compound  symmetry  case  functional  remark  result
freestanding (100)-oriented tetragonal Hf0.5Zr0.5O2 (P42/nmc) thin film with a thickness of 8 cation layers  -  indexed on a 3.6 × 3.6 × 5.2 Å cell, Hf and Zr in alternate planes, 1×2 cell, bare  r2SCAN+rVV10  not checked against measurements  energy of the parent bulk crystal relative to the bulk monoclinic (P21/c) phase 94.5 meV per cation
beta-Si3N4  P63/m  C on N's site next to a vacancy of N, in its lowest form at each charge  HSE06  not checked against measurements  formation energy change ΔE_form at the VBM for defect charge +2 and a -1.5% hydrostatic change in cell volume 209 meV; formation energy change ΔE_form at the VBM for defect charge +2 and a +1.5% hydrostatic change in cell volume -223 meV; strain-induced shift in formation energy under -2% in-plane biaxial strain on (001), q = +2, EF = E_VBM 550 meV; strain-induced shift in formation energy under +2% in-plane biaxial strain on (001), q = +2, EF = E_VBM -787 meV; change in defect formation energy at -1% strain under uniaxial stress along [100] for charge state +2, most favorable orientation, Fermi level at the VBM 56 meV; change in defect formation energy at +1% strain under uniaxial stress along [100] for charge state +2, most favorable orientation, Fermi level at the VBM -165 meV
gas-phase dissociation IrCp(NH3)⁺ → IrCp⁺ + NH3  -  -  ωB97M-V//ωB97X-D3(BJ)  not checked against measurements  ΔE_diss(0 K) 2.35 eV
amorphous indium gallium zinc oxide with an atomic ratio of In:Ga:Zn = 5:1:3  -  In atom (neighbours O at 2.04, 2.11, 2.18 and 2.28 Å; H at 1.84 Å; nearest metal Zn at 3.28 Å; 1.84 Å from the defect) at an O vacancy holding one H (charge +1; as H on metal; the missing O was bonded to 2 In, 1 Ga and 1 Zn; nearest metals In at 2.0 Å, In at 2.2 Å, Zn at 2.5 Å, Ga at 2.8 Å and Zn at 3.6 Å)  HSE06 on r2SCAN geometries  such values missed their lab check, which had only other elements; a learned potential made the glass; the structure isn't a minimum in HSE06  ¹¹⁵In C_Q -216 MHz; EFG tensor asymmetry 0.50
the Σ19 (331)[1-10] symmetric tilt grain boundary in bcc Nb  -  -  PBEsol  not checked against measurements; the work of separation may be too high; may not be converged; may depend on the cell's size  separation work 3.87 J/m^2
clean C54-TiSi2(001) surface  -  reaction RuO4 → Ru* + O* + O* + O* + O* (in which further bonds part too), 1.57 nm² cell  rev-vdW-DF2//r2SCAN+rVV10  not checked against measurements; other bonds change too; the slab has a lower form  E(adsorbed products) − E(separated reactants), with the surface annealed -11.70 eV
RuAl(110) (clean surface)  -  C atom (in C2H6Si; bonded to 3 H and Si; one of 2 alike) of reacted SiHMe3 (split into C2H6Si (on Ru), H (on Ru) and CH3 (on Ru)), coverage 1.00 per nm²  r2SCAN ΔSCF on r2SCAN+rVV10 geometries  not checked against measurements; other products may be lower  core-level C 1s binding-energy shift (relative to C bonded to 3 H and Si in gaseous SiHMe3, after adding the adsorbate-free surface's work function) -1.67 eV; initial-state part of the C 1s shift (relative to C bonded to 3 H and Si in gaseous SiHMe3, after adding the adsorbate-free surface's work function) 0.56 eV; final-state (screening) part of the C 1s shift (relative to C bonded to 3 H and Si in gaseous SiHMe3, after adding the adsorbate-free surface's work function) -2.23 eV
bare TiN(100)  -  reaction Mo(cht)(CO)3 → C10H7MoO3* + H* (by C-H scission, on the surface's metal atoms; Mo(cht)(CO)3 = tricarbonyl(cycloheptatriene)molybdenum) at a full inhibitor layer of acetic acid (bound by AcOH → C2H3O2* + ½ H2; 5.6 per nm²), 1.78 nm² cell, gas at 10 Pa  transition-state theory on r2SCAN+rVV10  not checked against measurements; from a constrained structure, not a true saddle; with estimated vibrations  Arrhenius activation energy Ea with the adsorbed state as initial state, T = 250 °C 3.94 eV; log10 of the pre-exponential factor for the reaction from the adsorbed state in s⁻¹ at 250 °C 10.8; base-10 logarithm of the unimolecular rate constant from the adsorbed state in s⁻¹ at 250 °C -27.1; log10 of the reactive sticking coefficient at 250 °C -40.0
gaseous POF  -  name: fluorooxophosphorus  ωB97X-D3(BJ)  -  zero-point energy correction 0.162 eV
isolated neutral Xe–Pt atom pair  -  lowest electronic state found  scalar-relativistic r2SCAN  -  highest occupied molecular orbital energy at a separation of 0.4 Å -4.25 eV; highest occupied molecular orbital energy at a separation of 0.45 Å -3.42 eV; highest occupied molecular orbital energy at a separation of 0.5 Å -3.13 eV; highest occupied molecular orbital energy at a separation of 0.6 Å -3.16 eV; highest occupied molecular orbital energy at a separation of 0.7 Å -3.38 eV; highest occupied molecular orbital energy at a separation of 0.8 Å -2.10 eV
the reaction CH3CH(CH3)NC(CH3)N* + O* → CH3C(CH3)NC(CH3)N* + OH* on Cu(111)  -  -  RPBE//rev-vdW-DF2  not checked against measurements  reaction energy for separately adsorbed reactants and products -0.32 eV
amorphous InGaZnO4  -  In atom (bonded to 5 O; to 4 O without the defect; 3.04 Å from the defect) at an O vacancy (charge +2; the missing O was bonded to 2 In and 1 Ga; nearest metals In at 2.3 Å, Ga at 2.9 Å, In at 3.0 Å, Ga at 3.7 Å and Ga at 3.8 Å)  r2SCAN  not checked against measurements; a learned potential made the glass; without the cell's charged background, about 0.2 eV higher per unit of positive charge; with the core hole its sign may differ  initial-state In 1s core-level shift (CLS) from the mean In binding energy in the defect-free film -0.03 eV; initial-state chemical shift of the In 1s XPS binding energy from the same atom's defect-free value 0.12 eV